HSE06 run on Ca3O6Tc (space group R-3) finished: largest absolute integrated magnetization in any Tc atomic sphere = 0.55 μB
r²SCAN run on Hg2Ho (space group P6/mmm) finished: ΔH_f = -0.48 eV/atom
r2SCAN+rVV10 run on Br8PbSn3 (space group R-3m) finished: energy separation between the two highest valence bands = 0.06 eV
r2SCAN+U run on Fe3O24P6Sb (space group R3) finished: cell volume per atom = 13.2 Å3/atom
r²SCAN run on GeH2Pa2Sb (space group P-3m1) finished: energy above the convex hull = 0.0 meV per atom, E_coh = 4.58 eV/atom, density = 10.05 g/cm³, formation energy with SOC = -0.635 eV/atom
r2SCAN+rVV10 run on Ba8Bi5Pd (space group I-4) finished: cell volume per atom = 41.1 Å3/atom
r²SCAN run on andalusite (Al2O5Si) finished: bulk modulus K = 159 GPa [measured: bulk modulus = 158 GPa (andalusite, single crystal, Reuss average of single-crystal stiffnesses, Brillouin scattering)]
r²SCAN run on CaLa2N4Th (space group I4/mmm) finished: 5f orbital population per Th atom (occupied states) = 0.6, occupied Th 5f band centre relative to the VBM = -1.23 eV, 2p orbital population per N atom (occupied states) = 4.1, occupied N 2p band centre relative to the VBM = -1.47 eV